First-principles data

BNbS4 (I41/amd) by PBEsol => orientationally averaged effective hole mass (harmonic average) 0.931 m0
ordered YSc₁.₅Al₀.₅N₃ (C2/m, monoclinic) by r2SCAN => orientationally averaged effective hole mass (harmonic average) 0.406 m0, Hill shear modulus 131.5 GPa, E_VRH 322.5 GPa
In2AlGaS3Se (Pm) by PBE => orientationally averaged effective hole mass (harmonic average) 0.519 m0
InAl2N3 (Cmc21) by r2SCAN+D3(BJ) => orientationally averaged effective hole mass (harmonic average) 0.677 m0
GeHfN₈Si₄ (P1, triclinic) by GFN1-xTB (tight binding) (remark: doubtful) => orientationally averaged effective hole mass (harmonic average) 3.338 m0
ordered ZrS₁.₅Te₀.₁₂₅Se₀.₃₇₅, 2D sheet by PBEsol => orientationally averaged effective hole mass (harmonic average) 0.192 m0, mixing enthalpy ΔH_mix with respect to Zr₂S₃Se and Zr₂S₃Te in the same 2D structure 0.934 meV/atom
AlIn2Ga9N12 (Cm) by PBEsol => orientationally averaged effective hole mass (harmonic average) 0.454 m0, excess enthalpy over a mechanical mixture of Cm InGa₃N₄ and Cm AlGa₃N₄ -5.891 meV/atom
Cl₄Hf (P2/c, monoclinic) by r2SCAN (remark: doubtful) => orientationally averaged effective hole mass (harmonic average) 1.692 m0
ordered In₂Si₁.₅Ge₀.₅O₇ (R3̄m, rhombohedral) by PBE => orientationally averaged effective hole mass (harmonic average) 3.297 m0, Hill shear modulus 85.97 GPa, E_VRH 227.1 GPa, Γ-point frequency of the computational cell's topmost phonon branch 817.0 cm⁻¹, VRH Poisson's ratio 0.321, longitudinal wave velocity of the polycrystalline aggregate 7.223 km s⁻¹
ordered Mo₀.₅W₀.₅S₂ (Cm, monoclinic), 2D sheet, thickness of 2 layers by LDA => orientationally averaged effective hole mass (harmonic average) 0.958 m0
Ca3AsPO8 (R3m) by LDA (remark: doubtful) => orientationally averaged effective hole mass (harmonic average) 2.283 m0
TiO2 (P6222) by r2SCAN (remark: doubtful) => orientationally averaged effective hole mass (harmonic average) 1.735 m0; vs lab value: TiO2 (anatase, I41/amd): hole mass 0.8 m_e